Simulation summary

Compound, Functional, Remark, Thermodynamic threshold (T = 0 K) [eV]
gas-phase dissociative ionization e⁻ + LaCl2(SMe) → LaCl(SMe) + Cl⁺ + 2 e⁻, B2GP-PLYP-D3(BJ)//ωB97X-D3(BJ), not checked against measurements, 18.16